{"compound": "YOI on HfS3", "method": "r2SCAN+rVV10 with HSE06 band edges", "conduction band offset ΔE_c (positive if lower in HfS3) [eV]": 2.22}